DFT results

trigonal Zr₂TiVS₈ in P3̄m1, As-for-S substitution (As_S) (site 1 of 4), 1/24 substitution by r2SCAN+D3(BJ) -> lattice constant a 3.527 Å, lattice constant c 22.65 Å, mean distance from the doped site to its 3 nearest neighbours 2.563 Å, change in volume per atom -0.615 %
hexagonal YPdSn in P6̄2m, Zr-for-Y substitution (Zr_Y), x_Zr = 11.1% by r2SCAN+SOC -> density of states within about 0.4 eV of the Fermi level 0.357 states/eV per atom
CdSiN2 in I-42d, (110) surface, 16.9 Å film by PBEsol -> electron affinity 4.2 eV
rhombohedral CaC₆ (101̄0) surface in R3̄m, 6.2 Å thick film by HSEsol (remark: doubtful) -> work function 3.3 eV
orthorhombic Hf₃TaSiC in Aem2 by r2SCAN -> volume 16 Å³ per atom
Ru2NiGeSi2 in P4/mmm, (110) surface, 4.2 Å film by BEEF-vdW -> theoretical band gap 0.0 eV
La3Cu3Al in P21/m by r2SCAN+rVV10 -> density of states within about 0.4 eV of the Fermi level 0.814 states/eV per atom
monoclinic MgZn₃Sn₂O₈ in C2/m, neutral vacancy on the Sn sublattice (V_Sn), 28-atom cell, chemical potentials of the pure elements by PBEsol -> formation energy 10.0 eV
orthorhombic Hf₅CdSi₄ in Imma, distant pair by AM05 -> density of states within about 0.4 eV of the Fermi level 0.539 states/eV per atom
KCNSe in P21/c, Cs substituting for K, 1 in 8 by LDA (remark: doubtful: it includes the strain energy of another functional's geometry) -> substitution energy -0.1 eV
trigonal CaSn₂Te₃ (101̄0) surface in P3̄m1, 11.6 Å thick film by r2SCAN+rVV10 -> ionization energy 4.9 eV
YPdAs in P31m, Al substituting for As (next to 3 Pd and 6 Y), 1 in 9 by r2SCAN+D3(BJ) (remark: doubtful) -> substitution energy 2.4 eV